Calculated properties

When the reaction Ru(Me-amd)(CO)* → Ru(CO)* + Me-amd* on Al-terminated RuAl(100) (Me-amd: N,N'-dimethylacetamidinate) is calculated with harmonic transition-state theory on RPBE//rev-vdW-DF2, the log10 of the forward rate constant in s⁻¹ (200 °C) is 7.3, the log10 of the forward rate constant in s⁻¹ (300 °C) is 8.4 and the log10 of the forward rate constant in s⁻¹ (400 °C) is 9.2.
When MoI₂* dissociation to MoI* + I* at the (321) surface of molybdenum is calculated with harmonic transition-state theory on RPBE//rev-vdW-DF2 (remark: DFT didn't follow the whole path), the log10 of the forward rate constant in s⁻¹ (200 °C) is 9.5, the log10 of the forward rate constant in s⁻¹ (300 °C) is 10.0, the log10 of the forward rate constant in s⁻¹ (400 °C) is 10.3 and the log10 of the backward rate constant in s⁻¹ (300 °C, per site at unit coverages) is 10.0.
When CH₃CHCHC* → CH₃CCHC* + H* on Co/Si-terminated CoSi(100) is calculated with harmonic transition-state theory on rev-vdW-DF2 (remark: this method missed its lab check on barriers), the log10 of the forward rate constant in s⁻¹ (200 °C) is 6.4, the log10 of the forward rate constant in s⁻¹ (300 °C) is 7.6, the log10 of the forward rate constant in s⁻¹ (400 °C) is 8.5 and the log10 of the backward rate constant in s⁻¹ (300 °C, per site at unit coverages) is 8.3.
When cyclo[C(CHCH₃)CHCHCHCH]* to cyclo[C(CHCH₂)CHCHCHCH]* + H* over Ru/Si-terminated CsCl-type RuSi(110) is calculated with harmonic transition-state theory on optB88-vdW//rev-vdW-DF2 (remark: the same calculation in rev-vdW-DF2 missed its lab check on barriers), the log10 of the forward rate constant in s⁻¹ (200 °C) is 4.2, the log10 of the forward rate constant in s⁻¹ (300 °C) is 5.7, the log10 of the forward rate constant in s⁻¹ (400 °C) is 6.7, the log10 of the backward rate constant in s⁻¹ (300 °C, per site at unit coverages) is 6.6 and the log10 of the reaction probability per collision from the gas (300 °C) is -0.1.
We ran harmonic transition-state theory on RPBE//rev-vdW-DF2 on the reaction CHCHC(CHC)CHCH* → CHCHC(CHC)CHC* + H* on Ni(111) and found that its log10 of the forward rate constant in s⁻¹ (200 °C) is 7.5, its log10 of the forward rate constant in s⁻¹ (300 °C) is 8.5, its log10 of the forward rate constant in s⁻¹ (400 °C) is 9.2 and its log10 of the backward rate constant in s⁻¹ (300 °C, per site at unit coverages) is 8.0.
We ran harmonic transition-state theory on optB88-vdW//rev-vdW-DF2 on the reaction Ti(CH3CH(CH3)O)3(NH2)* + H* → Ti(CH3CH(CH3)O)2(NH2)* + CH3CH(CH3)OH* on N/Ti-terminated TiN(100) (remark: the same calculation in rev-vdW-DF2 missed its lab check on barriers; the saddle is only one stage's, and another may be higher; DFT didn't follow the whole path) and found that its log10 of the forward rate constant in s⁻¹ (200 °C, per site at unit coverages) is -8.3, its log10 of the forward rate constant in s⁻¹ (300 °C, per site at unit coverages) is -4.4, its log10 of the forward rate constant in s⁻¹ (400 °C, per site at unit coverages) is -1.6 and its log10 of the backward rate constant in s⁻¹ (300 °C, per site at unit coverages) is 10.7.
When the reaction SiO* → O* + Si* on Ir(111) is calculated with harmonic transition-state theory on rev-vdW-DF2 (remark: this method missed its lab check on barriers), the log10 of the forward rate constant in s⁻¹ (200 °C) is -1.3, the log10 of the forward rate constant in s⁻¹ (300 °C) is 1.1, the log10 of the forward rate constant in s⁻¹ (400 °C) is 2.8, the log10 of the backward rate constant in s⁻¹ (300 °C, per site at unit coverages) is 6.2 and the log10 of the reaction probability per collision from the gas (300 °C) is 0.0.
We ran harmonic transition-state theory on optB88-vdW//rev-vdW-DF2 on the reaction SiFI3* → SiI3* + F* on Si-terminated CoSi2(111) (remark: the same calculation in rev-vdW-DF2 missed its lab check on barriers; a lower path, on which other bonds change too, may exist; only an estimate, as no saddle converged; further bonds break past the saddle) and found that its log10 of the forward rate constant in s⁻¹ (200 °C) is -0.8, its log10 of the forward rate constant in s⁻¹ (300 °C) is 1.6, its log10 of the forward rate constant in s⁻¹ (400 °C) is 3.2, its log10 of the backward rate constant in s⁻¹ (300 °C, per site at unit coverages) is -4.3 and its log10 of the reaction probability per collision from the gas (300 °C) is -9.3.
We ran harmonic transition-state theory on optB88-vdW//rev-vdW-DF2 on the TiSi₂(131) surface step HN(CH₃)₂(ad) → N(CH₃)₂(ad) + H(ad) (Strukturbericht C54, Si/Ti-terminated, cell edges a < b < c) (remark: the same calculation in rev-vdW-DF2 missed its lab check on barriers) and found that its log10 of the forward rate constant in s⁻¹ (200 °C) is 5.1, its log10 of the forward rate constant in s⁻¹ (300 °C) is 6.5, its log10 of the forward rate constant in s⁻¹ (400 °C) is 7.5, its log10 of the backward rate constant in s⁻¹ (300 °C, per site at unit coverages) is 6.3 and its log10 of the reaction probability per collision from the gas (300 °C) is 0.0.
When decomposition of surface-bound SiHOC(CH₃)(CHC(CH₃)(O)) to adsorbed acetylacetonate and adsorbed SiH on rhodium (111) (acac: acetylacetonate) is calculated with harmonic transition-state theory on optB88-vdW//rev-vdW-DF2 (remark: the same calculation in rev-vdW-DF2 missed its lab check on barriers; the saddle has no imaginary mode on a rigid slab), the log10 of the forward rate constant in s⁻¹ (200 °C) is 5.0, the log10 of the forward rate constant in s⁻¹ (300 °C) is 6.4, the log10 of the forward rate constant in s⁻¹ (400 °C) is 7.4 and the log10 of the backward rate constant in s⁻¹ (300 °C, per site at unit coverages) is 9.1.
We ran harmonic transition-state theory on r2SCAN+rVV10//rev-vdW-DF2 on adsorbed TaI₂ + adsorbed H → adsorbed TaI + adsorbed HI on Al-terminated Al₃Ta(110) (remark: the same calculation in rev-vdW-DF2 missed its lab check on barriers; no saddle, and the path may rise further) and found that its log10 of the forward rate constant in s⁻¹ (200 °C, per site at unit coverages) is -8.7, its log10 of the forward rate constant in s⁻¹ (300 °C, per site at unit coverages) is -4.9, its log10 of the forward rate constant in s⁻¹ (400 °C, per site at unit coverages) is -2.2 and its log10 of the backward rate constant in s⁻¹ (300 °C, per site at unit coverages) is 12.2.
When breakdown of CC(C)NH₂ already adsorbed on cobalt (0001) into CCNH₂* and adsorbed C is calculated with harmonic transition-state theory on optB88-vdW//rev-vdW-DF2 (remark: the same calculation in rev-vdW-DF2 missed its lab check on barriers), the log10 of the forward rate constant in s⁻¹ (200 °C) is 1.8, the log10 of the forward rate constant in s⁻¹ (300 °C) is 3.9, the log10 of the forward rate constant in s⁻¹ (400 °C) is 5.3 and the log10 of the backward rate constant in s⁻¹ (300 °C, per site at unit coverages) is 5.8.
We ran harmonic transition-state theory on rev-vdW-DF2 on cleavage of bromine from surface-bound MoO₂Br, with MoO₂ and Br both staying adsorbed, on Mo₃Si(110) terminated by silicon (remark: this method missed its lab check on barriers) and found that its log10 of the forward rate constant in s⁻¹ (200 °C) is 5.0, its log10 of the forward rate constant in s⁻¹ (300 °C) is 6.4, its log10 of the forward rate constant in s⁻¹ (400 °C) is 7.4 and its log10 of the backward rate constant in s⁻¹ (300 °C, per site at unit coverages) is 5.2.
When NiCl(ads) + H(ads) → Ni(ads) + HCl(ads) on Si-terminated NiSi₂(111) is calculated with harmonic transition-state theory on rev-vdW-DF2 (remark: this method missed its lab check on barriers; the path may rise further; only an estimate, as no saddle converged), the log10 of the forward rate constant in s⁻¹ (200 °C, per site at unit coverages) is 1.0, the log10 of the forward rate constant in s⁻¹ (300 °C, per site at unit coverages) is 3.2, the log10 of the forward rate constant in s⁻¹ (400 °C, per site at unit coverages) is 4.7 and the log10 of the backward rate constant in s⁻¹ (300 °C, per site at unit coverages) is 11.9.
We ran harmonic transition-state theory on optB88-vdW//rev-vdW-DF2 on the surface reaction Mo(NH₂)I₃(ads) → Mo(NH)I₃(ads) + H(ads) on the Mo/N-terminated (001) plane of β-Mo₂N (remark: the same calculation in rev-vdW-DF2 missed its lab check on barriers; the program warned about an electronic state; close to its periodic image, so may depend on the cell's size) and found that its log10 of the forward rate constant in s⁻¹ (200 °C) is -0.3, its log10 of the forward rate constant in s⁻¹ (300 °C) is 2.1 and its log10 of the forward rate constant in s⁻¹ (400 °C) is 3.8.
We ran harmonic transition-state theory on optB88-vdW//rev-vdW-DF2 on the reaction Ru(tmm)* + O* → Ru* + CH2C(CH2)CH2O* on Ru(0001) (tmm: trimethylenemethane) (remark: the same calculation in rev-vdW-DF2 missed its lab check on barriers; the saddle is only one stage's, and another may be higher; a much lower path may exist; DFT didn't follow the whole path) and found that its log10 of the forward rate constant in s⁻¹ (200 °C, per site at unit coverages) is -7.5, its log10 of the forward rate constant in s⁻¹ (300 °C, per site at unit coverages) is -3.9, its log10 of the forward rate constant in s⁻¹ (400 °C, per site at unit coverages) is -1.3 and its log10 of the backward rate constant in s⁻¹ (300 °C, per site at unit coverages) is 4.4.
When the reaction MoH2Cp2* → MoH2(cyclo[CCHCHCHCH])(Cp)* + H* on Si-terminated tetragonal MoSi2(112) precovered with 15.7 Si per nm² (1.65 nm² cell) is calculated with harmonic transition-state theory on rev-vdW-DF2 (remark: this method missed its lab check on clean surfaces' barriers; the surface itself rearranges; the layer rearranges into a lower form than its reference; an adsorbed state may be short-lived; the barrier may be far too high, as the path may not begin at the reactant's lowest pose; the search may have missed a lower arrangement of the layer; the layer is metastable; may be too fast, as any rise to the separated fragments isn't counted), the log10 of the forward rate constant in s⁻¹ (200 °C) is -8.6, the log10 of the forward rate constant in s⁻¹ (300 °C) is -4.8 and the log10 of the forward rate constant in s⁻¹ (400 °C) is -2.0.
When CCN* → CN* + C* on Al/Co-terminated CoAl(110) is calculated with harmonic transition-state theory on RPBE//rev-vdW-DF2, the log10 of the forward rate constant in s⁻¹ (200 °C) is -1.9, the log10 of the forward rate constant in s⁻¹ (300 °C) is 0.6, the log10 of the forward rate constant in s⁻¹ (400 °C) is 2.4 and the log10 of the backward rate constant in s⁻¹ (300 °C, per site at unit coverages) is -0.2.
We ran harmonic transition-state theory on RPBE//rev-vdW-DF2 on (CH₃)₃CNH₂* dissociation to CH₃C(CH₂)(CH₃)NH₂* + H* at the (110) surface of tungsten and found that its log10 of the forward rate constant in s⁻¹ (200 °C) is 5.1, its log10 of the forward rate constant in s⁻¹ (300 °C) is 6.3, its log10 of the forward rate constant in s⁻¹ (400 °C) is 7.2, its log10 of the backward rate constant in s⁻¹ (300 °C, per site at unit coverages) is 3.0 and its log10 of the reaction probability per collision from the gas (300 °C) is -7.5.
When the reaction Al(C2H5)2I* → Al(C2H5)I* + C2H5* on Al/Sc-terminated Al3Sc(111) is calculated with harmonic transition-state theory on rev-vdW-DF2 (remark: this method missed its lab check on barriers; an adsorbate has partly split), the log10 of the forward rate constant in s⁻¹ (200 °C) is 5.0, the log10 of the forward rate constant in s⁻¹ (300 °C) is 6.2 and the log10 of the forward rate constant in s⁻¹ (400 °C) is 7.1.
When Al(CH₃)₃Br(ads) + TiBr₃(ads) → Al(CH₃)₂Br(ads) + Ti(CH₃)Br₃(ads) on Al-terminated γ-TiAl(110) is calculated with harmonic transition-state theory on RPBE//rev-vdW-DF2 (remark: may include the slab's own magnetism; the barrier may be too low, as DFT didn't follow the whole path; only an estimate, as no saddle converged), the log10 of the forward rate constant in s⁻¹ (200 °C, per site at unit coverages) is 6.6, the log10 of the forward rate constant in s⁻¹ (300 °C, per site at unit coverages) is 7.4 and the log10 of the forward rate constant in s⁻¹ (400 °C, per site at unit coverages) is 8.0.
We ran harmonic transition-state theory on rev-vdW-DF2 on AlH₂Cl* → AlHCl* + H* on Al/Ir-terminated IrAl(110) (remark: this method missed its lab check on barriers; a bond is so stretched that an adsorbate may be little more than its pieces) and found that its log10 of the forward rate constant in s⁻¹ (200 °C) is 13.0, its log10 of the forward rate constant in s⁻¹ (300 °C) is 13.1, its log10 of the forward rate constant in s⁻¹ (400 °C) is 13.1 and its log10 of the backward rate constant in s⁻¹ (300 °C, per site at unit coverages) is 10.2.
When the CH₂CH* fragmentation step giving CH₂* + CH* on an Pt(111) slab is calculated with harmonic transition-state theory on optB88-vdW//rev-vdW-DF2 (remark: the same calculation in rev-vdW-DF2 missed its lab check on barriers), the log10 of the forward rate constant in s⁻¹ (200 °C) is -3.1, the log10 of the forward rate constant in s⁻¹ (300 °C) is -0.2, the log10 of the forward rate constant in s⁻¹ (400 °C) is 1.8 and the log10 of the backward rate constant in s⁻¹ (300 °C, per site at unit coverages) is -0.9.
We ran harmonic transition-state theory on r2SCAN+rVV10//rev-vdW-DF2 on cleavage of hydrogen from surface-bound Ti(C₂H₅)Cl₃, with Ti(C₂H₄)Cl₃ and H both staying adsorbed, on Al₃Ti(110) terminated by aluminum (remark: the same calculation in rev-vdW-DF2 missed its lab check on barriers; may include the slab's own magnetism; the program warned about an electronic state; further bonds break past the saddle) and found that its log10 of the forward rate constant in s⁻¹ (200 °C) is 4.6, its log10 of the forward rate constant in s⁻¹ (300 °C) is 6.1, its log10 of the forward rate constant in s⁻¹ (400 °C) is 7.2 and its log10 of the backward rate constant in s⁻¹ (300 °C, per site at unit coverages) is 8.8.
We ran harmonic transition-state theory on rev-vdW-DF2 on the reaction Hf(Cp)* → Hf(cyclo[CCHCHCHCH])* + H* on Si-terminated HfSi(210) (axes b < c < a) (remark: this method missed its lab check on barriers) and found that its log10 of the forward rate constant in s⁻¹ (200 °C) is 3.8, its log10 of the forward rate constant in s⁻¹ (300 °C) is 5.4, its log10 of the forward rate constant in s⁻¹ (400 °C) is 6.4 and its log10 of the backward rate constant in s⁻¹ (300 °C, per site at unit coverages) is 7.6.
When the reaction BI* → B* + I* on Cu(111) is calculated with harmonic transition-state theory on optB88-vdW//rev-vdW-DF2 (remark: the same calculation in rev-vdW-DF2 missed its lab check on barriers), the log10 of the forward rate constant in s⁻¹ (200 °C) is 4.7, the log10 of the forward rate constant in s⁻¹ (300 °C) is 6.0, the log10 of the forward rate constant in s⁻¹ (400 °C) is 6.9 and the log10 of the backward rate constant in s⁻¹ (300 °C, per site at unit coverages) is 9.1.
When SiI₂CH₂CHCH₂(ads) → CH₂CHCH₂(ads) + SiI₂(ads) on RhSi(011) with Si termination, MnP structure type, axes b < a < c is calculated with harmonic transition-state theory on rev-vdW-DF2 (remark: this method missed its lab check on barriers; the barrier may be far too high, as the path may not begin at the reactant's lowest pose), the log10 of the forward rate constant in s⁻¹ (200 °C) is 7.5, the log10 of the forward rate constant in s⁻¹ (300 °C) is 8.7, the log10 of the forward rate constant in s⁻¹ (400 °C) is 9.5 and the log10 of the backward rate constant in s⁻¹ (300 °C, per site at unit coverages) is 6.3.
We ran harmonic transition-state theory on r2SCAN+rVV10//rev-vdW-DF2 on the reaction (CH3)3CN* → CH3C(CH3)N* + CH3* on N-terminated ε-TaN(10-11) (remark: the same calculation in rev-vdW-DF2 missed its lab check on barriers) and found that its log10 of the forward rate constant in s⁻¹ (200 °C) is 1.1, its log10 of the forward rate constant in s⁻¹ (300 °C) is 3.2, its log10 of the forward rate constant in s⁻¹ (400 °C) is 4.7 and its log10 of the backward rate constant in s⁻¹ (300 °C, per site at unit coverages) is -0.2.
When cleavage of chlorine from surface-bound SiHCl, with SiH and Cl both staying adsorbed, on NbSi₂(101̄2) terminated by silicon is calculated with harmonic transition-state theory on rev-vdW-DF2 (remark: this method missed its lab check on barriers; the saddle is mainly another motion than the bond's breaking), the log10 of the forward rate constant in s⁻¹ (200 °C) is 8.6, the log10 of the forward rate constant in s⁻¹ (300 °C) is 9.3, the log10 of the forward rate constant in s⁻¹ (400 °C) is 9.8 and the log10 of the backward rate constant in s⁻¹ (300 °C, per site at unit coverages) is 5.1.
When SiH₂Cl₂* → SiHCl₂* + H* on Si/Ti-terminated Ti₅Si₃(0001) is calculated with harmonic transition-state theory on r2SCAN+rVV10//rev-vdW-DF2 (remark: the same calculation in rev-vdW-DF2 missed its lab check on barriers; run without spin, with rev-vdW-DF2's change with spin added; the program warned about an electronic state; the saddle has no imaginary mode on a rigid slab; it probably has a faster way to split), the log10 of the forward rate constant in s⁻¹ (200 °C) is 8.5, the log10 of the forward rate constant in s⁻¹ (300 °C) is 9.3, the log10 of the forward rate constant in s⁻¹ (400 °C) is 9.8 and the log10 of the backward rate constant in s⁻¹ (300 °C, per site at unit coverages) is -1.9.
We ran harmonic transition-state theory on optB88-vdW//rev-vdW-DF2 on the reaction Cu(C2H5)* + H* → Cu* + C2H6* on Al-terminated θ-CuAl2(001) (remark: the same calculation in rev-vdW-DF2 missed its lab check on barriers; a lower minimum lies just before the saddle) and found that its log10 of the forward rate constant in s⁻¹ (200 °C, per site at unit coverages) is 4.5, its log10 of the forward rate constant in s⁻¹ (300 °C, per site at unit coverages) is 5.9 and its log10 of the forward rate constant in s⁻¹ (400 °C, per site at unit coverages) is 6.9.
When the reaction Hf(N(CH3)2)(NH3)* → Hf(N(CH3)2)(NH2)* + H* on Hf/N-terminated HfN(100) is calculated with harmonic transition-state theory on rev-vdW-DF2 (remark: this method missed its lab check on barriers; the program warned about an electronic state; the barrier may be too low, as DFT didn't follow the whole path), the log10 of the forward rate constant in s⁻¹ (200 °C) is 11.0, the log10 of the forward rate constant in s⁻¹ (300 °C) is 11.2, the log10 of the forward rate constant in s⁻¹ (400 °C) is 11.3 and the log10 of the backward rate constant in s⁻¹ (300 °C, per site at unit coverages) is -3.8.